{"formula": "a free-standing (001) film of 6 cation layers cut from monoclinic (P21/c) HfO2", "case": "at +3% biaxial strain, bare", "xc": "r²SCAN+rVV10", "remark": "the same calculation in HSE06 missed its lab check; the k-mesh can miss a band edge", "ionisation energy (from the bulk band edge, mean of both faces) [eV]": 7.55}
{"formula": "freestanding (100)-oriented antipolar Pbca ZrO2 thin film with a thickness of 6 cation layers", "case": "indexed on a 10.1 × 5.3 × 5.1 Å cell, with 1 NH3 taken up on each face per 27 Å² cell", "xc": "HSE06 on r²SCAN+rVV10 geometries", "remark": "this method missed its lab check; sensitive to the arrangement of H; the k-mesh can miss a band edge", "ionisation energy (from the bulk band edge, mean of both faces) [eV]": 6.50}
{"formula": "substrate-free Hf0.5Zr0.5O2 film 16 cation layers thick, cut parallel to the (112) plane of the tetragonal P42/nmc crystal", "case": "indexed on a 3.6 × 3.6 × 5.2 Å cell, Hf and Zr in alternate planes, bare", "xc": "one-shot HSE06 on r²SCAN+rVV10 orbitals and geometries", "remark": "not checked against measurements; it may have no barrier to the lower form; only metastable; the k-mesh can miss a band edge", "ionisation energy (mean of both faces) [eV]": 7.28, "electron affinity (mean of both faces) [eV]": 1.96, "theoretical band gap (counting any surface states) [eV]": 5.3}